Simulation summary

Q: What does WC give for hexagonal ZrCo5 (P6/mmm) (remark: doubtful: it includes the strain energy of another functional's geometry)?
A: The total energy with respect to the F-43m structure is 37.47 meV/atom.

Task: estimate the PET-MAD-S 1.6 (machine-learned potential) result for orthorhombic In2Te3 (Imm2) (remark: doubtful: it includes the strain energy of another functional's geometry).
Answer: total energy with respect to the F-43m structure -39.91 meV/atom